Calculated properties

formula; space group; functional; density of states within about 0.4 eV of the Fermi level [states/eV per atom]
intermetallic TiNi₆Al; P4/mmm; OFR2; 0.772